{"compound": "non-crystalline Nb0.66Si0.21Hf0.13O2.33", "method": "r2SCAN+rVV10", "remark": "a learned potential made the glass", "material density [g/cm³]": 4.287, "Young's modulus [GPa]": 64.413, "mean cationic coordination number ⟨CN⟩": 5.220, "average bond distance [Å]": 1.913, "energy of formation from the elements [eV/atom]": -2.954}
{"compound": "non-crystalline Al0.79B0.21O1.5", "method": "r2SCAN+rVV10", "remark": "a learned potential made the glass", "material density [g/cm³]": 3.00}
{"compound": "non-crystalline Al0.53Ge0.36Sr0.11O1.625", "method": "r2SCAN+rVV10", "remark": "a learned potential made the glass", "material density [g/cm³]": 3.85}
{"compound": "non-crystalline SiBOxNy (Si:B = 92:8, O:N = 8:92)", "method": "r2SCAN+rVV10", "remark": "a learned potential made the glass", "material density [g/cm³]": 2.97}